DFT results

1. Ir₄YCa (space group No. 216), Lu at the Y position, 1 out of 4: PET-OMat-S (machine-learned potential) substitution energy 0.0 eV
2. ordered ZrSnS₂.₅Se₁.₅ (space group No. 156), As at the S position (site 4 of 5), 1 out of 20: DFT-LDA (remark: doubtful: it includes the strain energy of another functional's geometry) substitution energy 2.7 eV
3. SnZnMg (space group No. 36), Li at the Zn position, 1 out of 8: r2SCAN+SOC (remark: doubtful: it includes the strain energy of another functional's geometry) substitution energy -0.6 eV
4. post-perovskite IrCaO₃, S at the O position (4-fold site), 1 out of 18: DFT-LDA (remark: doubtful: it includes the strain energy of another functional's geometry) substitution energy 3.9 eV
5. TaSi₂ (space group No. 153), Pd at the Si position, 1 out of 18: mBEEF (remark: doubtful: it includes the strain energy of another functional's geometry) substitution energy 0.6 eV
6. hexagonal W₂N₃, As at the N position (3-fold site), 1 out of 24: r2SCAN+rVV10 substitution energy -0.2 eV
7. PtLaAs (space group No. 194), Ag at the Pt position, 1 out of 8: AM05 (remark: doubtful: it includes the strain energy of another functional's geometry) substitution energy 1.4 eV
8. Ti2V2GeSi (space group P4mm), Nb substituting for V, 1 in 8: DFT-LDA (remark: doubtful: it includes the strain energy of another functional's geometry) substitution energy 0.4 eV